Relaxed structures from a DFT study of these cases:
- interstitial B in AuAl2 (Fm-3m)
- a neutral Al vacancy in AuAl2 (Fm-3m)
- B trapped at a vacancy of Al in AuAl2 (Fm-3m)
- a neutral Au vacancy in AuAl2 (Fm-3m)
- B trapped at a vacancy of Au in AuAl2 (Fm-3m)
- B migration by the interstitial mechanism in AuAl2 (Fm-3m); at rest B takes a site of Au and pushes that atom out

They can include metastable forms, forms that only their symmetry keeps from distorting, and reference structures, such as a clean host or a free molecule. Many lattices were held, and may come from another functional. Learned potentials proposed many of the starting structures, and made any amorphous part.

A supercell (64 Al, 32 Au and 1 B atoms), relaxed in r2SCAN:
97
Lattice="0 -12.0103 0 -12.0103 0 0 0 0 -12.0103" pbc="T T T"
Au -11.977 -6.024 -11.978
Au -6.042 -6.024 -11.978
Al -10.63 -4.332 -10.631
Al -7.388 -4.332 -10.631
Al -10.532 -10.561 -10.533
Al -7.487 -10.561 -10.534
Al -4.487 -10.537 -10.543
Al -1.522 -10.538 -10.543
Al -10.538 -7.617 -10.538
Al -7.481 -7.616 -10.54
Al -4.504 -7.522 -10.507
Al -1.505 -7.522 -10.507
Al -4.49 -4.515 -10.502
Al -1.519 -4.516 -10.502
Al -10.523 -1.464 -10.524
Al -7.495 -1.464 -10.525
Al -4.484 -1.498 -10.539
Al -1.524 -1.498 -10.539
Au -5.955 -9.075 -9.01
Au -0.054 -9.075 -9.01
B -9.008 -7.432 -9.011
Au -3.004 -6.024 -9.011
Au -9.009 -5.382 -9.01
Au -5.962 -2.957 -9.01
Au -0.046 -2.957 -9.011
Au -9.009 0 -9.01
Au -3.004 -0.007 -9.01
Al -10.533 -10.562 -7.487
Al -7.486 -10.562 -7.487
Al -4.487 -10.537 -7.478
Al -1.522 -10.538 -7.478
Al -10.538 -7.617 -7.483
Al -7.481 -7.616 -7.481
Al -4.504 -7.522 -7.514
Al -1.505 -7.522 -7.514
Al -4.489 -4.515 -7.519
Al -1.519 -4.516 -7.519
Al -10.524 -1.464 -7.496
Al -7.495 -1.464 -7.496
Al -4.484 -1.498 -7.482
Al -1.524 -1.498 -7.482
Al -10.63 -4.332 -7.389
Al -7.388 -4.331 -7.389
Au -9.009 -9.075 -5.956
Au -3.004 -9.001 -6.001
Au -11.977 -6.024 -6.043
Au -6.041 -6.024 -6.042
Au -9.009 -2.957 -5.963
Au -3.004 -3.039 -5.999
Au -5.981 -0.014 -5.982
Au -0.027 -0.014 -5.983
Al -10.542 -10.538 -4.488
Al -7.477 -10.538 -4.488
Al -4.497 -10.515 -4.498
Al -1.511 -10.515 -4.498
Al -10.506 -7.522 -4.505
Al -7.513 -7.522 -4.505
Al -4.516 -7.505 -4.517
Al -1.492 -7.505 -4.517
Al -10.501 -4.516 -4.491
Al -7.518 -4.515 -4.491
Al -4.517 -4.539 -4.518
Al -1.491 -4.539 -4.518
Al -10.538 -1.498 -4.485
Al -7.481 -1.498 -4.485
Al -4.498 -1.529 -4.499
Al -1.51 -1.529 -4.499
Au -6 -9.001 -3.005
Au -0.009 -9.001 -3.005
Au -9.009 -6.024 -3.005
Au -3.004 -6.024 -3.005
Au -5.998 -3.039 -3.005
Au -0.01 -3.039 -3.005
Au -9.009 -0.007 -3.005
Au -3.004 -0.016 -3.005
Al -10.542 -10.538 -1.523
Al -7.477 -10.538 -1.523
Al -4.497 -10.515 -1.512
Al -1.511 -10.515 -1.512
Al -10.506 -7.522 -1.506
Al -7.513 -7.522 -1.506
Al -4.516 -7.505 -1.494
Al -1.492 -7.505 -1.494
Al -10.501 -4.516 -1.52
Al -7.518 -4.515 -1.52
Al -4.517 -4.539 -1.492
Al -1.491 -4.539 -1.492
Al -10.538 -1.498 -1.525
Al -7.481 -1.498 -1.525
Al -4.498 -1.529 -1.511
Al -1.51 -1.529 -1.511
Au -9.009 -9.075 -0.055
Au -3.004 -9.001 -0.01
Au -9.009 -2.958 -0.047
Au -3.004 -3.039 -0.012
Au -5.982 -0.014 -0.028
Au -0.027 -0.014 -0.028

A supercell (64 Al, 32 Au and 1 B atoms), relaxed in r2SCAN:
97
Lattice="0 -12.0103 0 -12.0103 0 0 0 0 -12.0103" pbc="T T T"
Au -3.004 -8.99 -12.005
Au -11.978 -5.971 -11.979
Au -6.04 -5.971 -11.978
Au -9.01 -3.021 -11.99
Au -3.004 -3.01 -12.006
Al -10.589 -10.593 -10.589
Al -7.43 -10.593 -10.589
Al -4.509 -10.502 -10.513
Al -1.5 -10.502 -10.513
Al -4.505 -7.484 -10.523
Al -1.503 -7.484 -10.523
Al -10.454 -7.341 -10.455
Al -7.565 -7.34 -10.454
Al -4.496 -4.499 -10.501
Al -1.512 -4.499 -10.501
Al -10.528 -1.508 -10.528
Al -7.491 -1.508 -10.528
Al -4.498 -1.506 -10.498
Al -1.51 -1.506 -10.498
Al -10.433 -4.525 -10.433
Al -7.586 -4.525 -10.434
Au -3.004 -11.992 -9.009
Au -9.009 -9.166 -9.01
Au -6.002 -8.959 -9.01
Au -0.007 -8.959 -9.01
Au -3.004 -6.013 -9.01
B -9.009 -5.814 -9.009
Au -11.99 -3.021 -9.01
Au -6.029 -3.022 -9.01
Au -9.009 -0.07 -9.01
Al -10.453 -7.339 -7.566
Al -7.565 -7.34 -7.566
Al -10.434 -4.525 -7.586
Al -7.585 -4.525 -7.586
Al -4.509 -10.501 -7.506
Al -1.5 -10.502 -7.506
Al -4.505 -7.484 -7.497
Al -1.503 -7.484 -7.497
Al -4.496 -4.499 -7.519
Al -1.512 -4.499 -7.519
Al -10.528 -1.508 -7.491
Al -7.491 -1.508 -7.491
Al -4.498 -1.506 -7.521
Al -1.51 -1.506 -7.521
Al -10.589 -10.593 -7.43
Al -7.43 -10.593 -7.43
Au -9.009 -8.959 -6.003
Au -3.004 -8.99 -6.014
Au -11.978 -5.971 -6.041
Au -6.041 -5.971 -6.042
Au -9.009 -3.022 -6.029
Au -3.004 -3.01 -6.013
Au -5.973 -0.028 -5.973
Au -0.035 -0.029 -5.973
Al -10.513 -10.502 -4.509
Al -7.506 -10.501 -4.509
Al -4.5 -10.49 -4.5
Al -1.508 -10.49 -4.501
Al -10.522 -7.484 -4.506
Al -7.496 -7.484 -4.506
Al -4.519 -7.484 -4.519
Al -1.49 -7.484 -4.519
Al -10.5 -4.499 -4.497
Al -7.518 -4.499 -4.497
Al -4.509 -4.508 -4.509
Al -1.499 -4.508 -4.509
Al -10.498 -1.506 -4.499
Al -7.521 -1.506 -4.499
Al -4.489 -1.52 -4.489
Al -1.519 -1.52 -4.489
Au -9.009 -11.992 -3.005
Au -3.004 -11.999 -3.004
Au -12.005 -8.99 -3.005
Au -6.014 -8.99 -3.005
Au -9.009 -6.013 -3.005
Au -3.004 -6.005 -3.004
Au -12.005 -3.01 -3.004
Au -6.013 -3.01 -3.004
Al -10.513 -10.502 -1.5
Al -7.505 -10.502 -1.5
Al -4.5 -10.49 -1.509
Al -1.508 -10.49 -1.508
Al -10.522 -7.484 -1.504
Al -7.496 -7.484 -1.503
Al -4.518 -7.484 -1.49
Al -1.49 -7.485 -1.49
Al -10.5 -4.499 -1.513
Al -7.518 -4.499 -1.512
Al -4.508 -4.508 -1.5
Al -1.499 -4.508 -1.5
Al -10.498 -1.506 -1.511
Al -7.521 -1.506 -1.51
Al -4.489 -1.52 -1.52
Al -1.519 -1.52 -1.52
Au -9.009 -8.959 -0.007
Au -5.973 -0.029 -0.035
Au -0.035 -0.029 -0.036

A supercell (63 Al, 32 Au and 1 B atoms), relaxed in r2SCAN:
96
Lattice="0 -12.0103 0 -12.0103 0 0 0 0 -12.0103" pbc="T T T"
Al -10.554 -10.555 -10.555
Al -4.46 -4.462 -10.552
Al -7.509 -10.512 -10.511
Al -4.505 -10.507 -10.506
Al -1.504 -10.528 -10.527
Al -10.509 -7.513 -10.509
Al -7.507 -7.508 -10.52
Al -4.503 -7.503 -10.509
Al -1.501 -7.507 -10.511
Al -10.506 -4.507 -10.506
Al -7.501 -4.504 -10.509
Al -1.496 -4.489 -10.524
Al -10.526 -1.505 -10.526
Al -7.505 -1.501 -10.512
Al -4.485 -1.5 -10.525
Al -1.501 -1.503 -10.515
Au -6.006 -9.008 -9.008
Au -0.002 -9.023 -9.022
Au -9.007 -6.007 -9.006
Au -3 -5.992 -9.02
Au -5.991 -3.001 -9.021
Au 0.001 -3.003 -9.008
Au -9.021 -0.003 -9.023
Au -3.001 -0.001 -9.008
Al -10.509 -10.51 -7.511
Al -7.507 -10.52 -7.507
Al -4.504 -10.51 -7.503
Al -1.501 -10.512 -7.506
Al -10.52 -7.508 -7.507
Al -7.506 -7.507 -7.507
Al -4.495 -7.506 -7.507
Al -1.501 -7.507 -7.507
Al -10.508 -4.504 -7.501
Al -7.506 -4.493 -7.506
Al -4.503 -4.503 -7.51
Al -1.501 -4.501 -7.506
Al -10.511 -1.501 -7.506
Al -7.507 -1.502 -7.507
Al -4.501 -1.502 -7.506
Al -1.5 -1.502 -7.506
Au -9.007 -9.006 -6.006
Au -3 -9.021 -5.993
Au -6.007 -6.006 -6.005
Au -0.003 -5.993 -5.992
Au -9.02 -3 -5.991
Au -3.001 -3.001 -6.003
Au -5.992 -0.003 -5.993
Au 0 -0.001 -6.004
Al -4.461 -10.552 -4.462
Al -10.506 -10.507 -4.506
Al -7.502 -10.509 -4.504
Al -1.496 -10.523 -4.489
Al -10.508 -7.501 -4.503
Al -7.506 -7.506 -4.493
Al -4.504 -7.511 -4.504
Al -1.501 -7.507 -4.501
Al -10.552 -4.461 -4.46
Al -7.509 -4.502 -4.502
Al -4.506 -4.506 -4.506
Al -1.504 -4.488 -4.487
Al -10.525 -1.499 -4.487
Al -7.505 -1.501 -4.5
Al -4.487 -1.503 -4.488
Al -1.498 -1.503 -4.496
Au -5.992 -9.021 -3
Au 0.001 -9.008 -3.002
Au -9.02 -5.992 -2.999
Au -3.002 -6.005 -3.002
Au -6 -3 -3
Au -9.008 -0.001 -3.002
Au -0.082 -2.921 -2.919
Au -2.917 -0.08 -2.924
Al -10.526 -10.527 -1.504
Al -7.505 -10.513 -1.501
Al -4.486 -10.526 -1.5
Al -1.501 -10.516 -1.502
Al -10.511 -7.507 -1.501
Al -7.507 -7.508 -1.501
Al -4.501 -7.507 -1.501
Al -1.5 -7.507 -1.501
Al -10.524 -4.488 -1.497
Al -7.505 -4.5 -1.501
Al -4.487 -4.489 -1.504
Al -1.5 -4.498 -1.502
Al -10.515 -1.503 -1.502
Al -7.505 -1.502 -1.501
Al -4.487 -1.501 -1.502
B -1.502 -1.504 -1.504
Au -2.918 -2.924 -0.081
Au -0.086 -0.087 -0.086
Au -9.021 -9.023 -0.003
Au -3.002 -9.009 0
Au -5.992 -5.993 -0.002
Au 0.001 -6.005 0
Au -9.008 -3.003 0
Au -5.999 -0.003 -0.002

A supercell (63 Al, 32 Au and 1 B atoms), relaxed in r2SCAN:
96
Lattice="0 -12.0103 0 -12.0103 0 0 0 0 -12.0103" pbc="T T T"
Au -11.983 -11.984 -11.984
Au -3.004 -9.005 -12.007
Au -9.004 -3.005 -12.008
Al -4.451 -4.452 -10.554
Al -10.483 -10.485 -10.484
Al -7.495 -10.508 -10.507
Al -4.503 -10.501 -10.501
Al -1.513 -10.508 -10.507
Al -10.506 -7.497 -10.506
Al -7.497 -7.498 -10.513
Al -4.5 -7.498 -10.505
Al -1.499 -7.501 -10.506
Al -10.499 -4.505 -10.501
Al -7.497 -4.501 -10.505
Al -1.501 -4.476 -10.525
Al -10.506 -1.514 -10.507
Al -7.499 -1.501 -10.506
Al -4.474 -1.503 -10.526
Al -1.475 -1.476 -10.519
Au -3.004 -12.008 -9.004
Au -6.001 -9.003 -9.003
Au 0.001 -9.008 -9.007
Au -9.001 -6.003 -9.003
Au -2.997 -5.989 -9.021
Au -12.006 -3.005 -9.005
Au -5.987 -2.998 -9.021
Au -9.006 -0.001 -9.007
Al -10.507 -10.508 -7.495
Al -7.497 -10.514 -7.498
Al -4.5 -10.505 -7.499
Al -1.499 -10.508 -7.5
Al -10.512 -7.499 -7.499
Al -7.502 -7.503 -7.503
Al -4.49 -7.504 -7.504
Al -1.502 -7.501 -7.5
Al -10.504 -4.502 -7.498
Al -7.502 -4.491 -7.504
Al -4.501 -4.502 -7.513
Al -1.501 -4.5 -7.509
Al -10.506 -1.501 -7.5
Al -7.498 -1.503 -7.5
Al -4.498 -1.502 -7.509
Al -1.503 -1.505 -7.521
Au -9.001 -9.003 -6.002
Au -2.997 -9.022 -5.989
Au -12.009 -5.99 -5.99
Au -6.001 -6.003 -6.002
Au -9.02 -2.998 -5.99
Au -3 -3.002 -6.007
Au -5.988 0 -5.989
Au -0.002 -0.003 -5.996
Al -4.452 -10.553 -4.452
Al -10.5 -10.501 -4.504
Al -7.498 -10.505 -4.5
Al -1.502 -10.524 -4.476
Al -10.503 -7.499 -4.501
Al -7.502 -7.505 -4.491
Al -4.501 -7.515 -4.502
Al -1.501 -7.51 -4.5
Al -10.55 -4.455 -4.454
Al -7.513 -4.503 -4.502
Al -4.502 -4.503 -4.503
Al -1.51 -4.502 -4.501
Al -10.523 -1.504 -4.477
Al -7.508 -1.502 -4.5
Al -4.499 -1.512 -4.5
Al -1.504 -1.508 -4.515
Au -9.004 -12.008 -3.004
Au -12.006 -9.005 -3.004
Au -5.988 -9.022 -2.997
Au -9.019 -5.99 -2.998
Au -3.001 -6.009 -3.002
Au -6.007 -3.002 -3.002
Au -0.098 -2.919 -2.917
Au -2.916 -0.1 -2.914
B -1.848 -1.851 -1.853
Al -10.506 -10.508 -1.513
Al -7.5 -10.507 -1.5
Al -4.475 -10.525 -1.502
Al -1.475 -10.519 -1.475
Al -10.505 -7.501 -1.5
Al -7.498 -7.5 -1.502
Al -4.499 -7.51 -1.502
Al -1.503 -7.521 -1.504
Al -10.523 -4.478 -1.502
Al -7.508 -4.5 -1.502
Al -4.499 -4.501 -1.513
Al -1.504 -4.518 -1.507
Al -10.52 -1.477 -1.476
Al -7.52 -1.505 -1.504
Al -4.516 -1.506 -1.506
Au -2.914 -2.915 -0.103
Au -9.006 -9.007 0
Au -5.988 -5.989 0
Au -0.001 -5.999 -0.001
Au -5.997 -0.002 -0.001

A supercell (63 Al, 32 Au and 1 B atoms), relaxed in r2SCAN:
96
Lattice="0 -12.0103 0 -12.0103 0 0 0 0 -12.0103" pbc="T T T"
Au -9.029 -9.031 -11.999
Au -6.01 -6.012 -12.006
Au -3.037 -3.039 -11.993
B -11.888 -11.889 -11.889
Al -10.561 -10.563 -10.563
Al -1.38 -10.58 -10.58
Al -10.578 -1.382 -10.58
Al -1.432 -1.434 -10.629
Al -7.494 -10.508 -10.508
Al -4.499 -10.513 -10.513
Al -10.506 -7.497 -10.508
Al -7.511 -7.513 -10.509
Al -4.483 -7.525 -10.525
Al -1.49 -7.51 -10.512
Al -10.511 -4.5 -10.513
Al -7.523 -4.485 -10.525
Al -4.517 -4.519 -10.505
Al -1.489 -4.505 -10.515
Al -7.508 -1.492 -10.512
Al -4.503 -1.492 -10.515
Au -12.008 -2.949 -9.061
Au -2.947 0.001 -9.06
Au -9.029 -12 -9.031
Au -11.998 -9.031 -9.031
Au -5.995 -9.009 -9.009
Au -9.007 -5.997 -9.009
Au -2.993 -6.005 -9.012
Au -6.003 -2.995 -9.012
Al -10.506 -10.508 -7.497
Al -7.511 -10.509 -7.513
Al -4.483 -10.525 -7.525
Al -1.49 -10.513 -7.51
Al -10.508 -7.513 -7.513
Al -7.508 -7.51 -7.51
Al -4.496 -7.509 -7.508
Al -1.486 -7.517 -7.517
Al -10.523 -4.485 -7.525
Al -7.507 -4.498 -7.508
Al -4.502 -4.503 -7.51
Al -1.478 -4.49 -7.524
Al -10.511 -1.492 -7.51
Al -7.515 -1.488 -7.516
Al -4.489 -1.48 -7.524
Al -1.488 -1.491 -7.504
Au -6.01 -12.006 -6.012
Au -9.007 -9.009 -5.997
Au -2.993 -9.012 -6.005
Au -12.005 -6.012 -6.012
Au -6.006 -6.008 -6.008
Au -9.01 -2.995 -6.004
Au -2.998 -3 -6.01
Au -12.007 0.001 -6.004
Al -10.511 -10.513 -4.5
Al -7.523 -10.525 -4.485
Al -4.518 -10.505 -4.519
Al -1.49 -10.515 -4.505
Al -10.523 -7.525 -4.484
Al -7.507 -7.509 -4.498
Al -4.502 -7.511 -4.503
Al -1.478 -7.525 -4.49
Al -10.503 -4.519 -4.519
Al -7.508 -4.503 -4.503
Al -4.506 -4.508 -4.508
Al -1.501 -4.518 -4.518
Al -10.513 -1.492 -4.505
Al -7.522 -1.48 -4.49
Al -4.516 -1.503 -4.518
Al -1.494 -1.496 -4.474
Au -3.037 -11.993 -3.039
Au -6.003 -9.012 -2.995
Au -9.01 -6.005 -2.995
Au -2.998 -6.01 -3
Au -11.991 -3.039 -3.039
Au -6.008 -3 -3
Au -12.007 -9.061 -2.949
Au -9.059 0.001 -2.949
Al -7.508 -10.513 -1.492
Al -4.503 -10.515 -1.492
Al -10.51 -7.511 -1.492
Al -7.515 -7.517 -1.487
Al -4.489 -7.524 -1.48
Al -1.488 -7.505 -1.491
Al -10.513 -4.505 -1.492
Al -7.522 -4.491 -1.48
Al -4.516 -4.518 -1.503
Al -1.494 -4.475 -1.496
Al -7.502 -1.491 -1.491
Al -4.472 -1.496 -1.496
Al -10.578 -10.58 -1.382
Al -1.433 -10.629 -1.434
Al -10.627 -1.434 -1.434
Au -1.223 -1.227 -1.226
Au -2.947 -9.06 0.001
Au -12.007 -6.004 0.001
Au -9.058 -2.949 0
Au -6.002 0.001 0.001

A supercell (64 Al, 31 Au and 1 B atoms), relaxed in r2SCAN:
96
Lattice="0 -12.0103 0 -12.0103 0 0 0 0 -12.0103" pbc="T T T"
Au -6.008 -6.005 -12.009
Al -10.589 -10.59 -10.592
Al -1.423 -10.59 -10.593
Al -10.591 -1.423 -10.59
Al -1.425 -1.425 -10.591
Al -7.503 -10.514 -10.516
Al -4.507 -10.514 -10.516
Al -10.514 -7.502 -10.515
Al -7.52 -7.518 -10.523
Al -4.493 -7.519 -10.525
Al -1.497 -7.503 -10.516
Al -10.514 -4.506 -10.515
Al -7.52 -4.491 -10.524
Al -4.495 -4.494 -10.523
Al -1.499 -4.508 -10.515
Al -7.503 -1.497 -10.515
Al -4.509 -1.498 -10.515
Au 0 -9.053 -9.057
Au -0.004 -2.961 -9.052
Au -9.052 -0.001 -9.055
Au -2.96 -0.001 -9.054
Au -6.005 -9.014 -9.014
Au -9.014 -6.004 -9.012
Au -2.998 -6.007 -9.013
Au -6.006 -2.997 -9.011
Al -10.514 -10.514 -7.506
Al -7.52 -10.524 -7.52
Al -4.493 -10.525 -7.52
Al -1.497 -10.514 -7.507
Al -10.526 -7.519 -7.521
Al -7.51 -7.51 -7.511
Al -4.501 -7.511 -7.511
Al -1.486 -7.52 -7.521
Al -10.526 -4.492 -7.519
Al -7.511 -4.501 -7.51
Al -4.502 -4.502 -7.511
Al -1.488 -4.494 -7.519
Al -10.514 -1.498 -7.506
Al -7.52 -1.486 -7.519
Al -4.494 -1.485 -7.519
Al -1.499 -1.497 -7.505
Au -6.008 -12.009 -6.006
Au -9.014 -9.012 -6.007
Au -2.998 -9.014 -6.008
Au -6.006 -6.007 -6.006
Au 0 -6.007 -6.006
Au -9.014 -2.997 -6.006
Au -3 -2.999 -6.007
Au 0.001 0 -6.008
Al -10.515 -10.513 -4.509
Al -7.52 -10.523 -4.492
Al -4.494 -10.524 -4.494
Al -1.498 -10.515 -4.509
Al -10.525 -7.519 -4.493
Al -7.511 -7.51 -4.502
Al -4.501 -7.511 -4.503
Al -1.488 -7.519 -4.494
Al -10.525 -4.493 -4.494
Al -7.512 -4.502 -4.503
Al -4.503 -4.501 -4.503
Al -1.488 -4.493 -4.495
Al -10.515 -1.497 -4.508
Al -7.521 -1.485 -4.493
Al -4.495 -1.487 -4.495
Al -1.498 -1.498 -4.51
Au -9.054 -12.009 -2.958
Au -0.002 -9.051 -2.961
Au -6.006 -9.012 -2.999
Au -9.013 -6.006 -2.999
Au -3.001 -6.006 -3.001
Au -6.008 -2.999 -3.002
Au -0.002 -2.96 -2.962
Au -2.962 -0.002 -2.964
Al -7.504 -10.513 -1.498
Al -4.507 -10.514 -1.5
Al -10.514 -7.504 -1.498
Al -7.519 -7.518 -1.487
Al -4.495 -7.517 -1.487
Al -1.498 -7.502 -1.499
Al -10.514 -4.506 -1.5
Al -7.519 -4.493 -1.487
Al -4.497 -4.495 -1.489
Al -1.499 -4.508 -1.5
Al -7.504 -1.497 -1.499
Al -4.509 -1.499 -1.501
Al -10.591 -10.588 -1.423
Al -1.425 -10.589 -1.425
Al -10.592 -1.422 -1.423
Al -1.426 -1.424 -1.424
Au -9.051 -9.051 0
Au -2.961 -9.049 -0.003
Au 0 -6.003 -0.003
Au -9.051 -2.958 -0.002
Au -2.965 -2.964 -0.003
Au -6.004 -0.001 -0.004
B -0.003 -0.002 -0.003
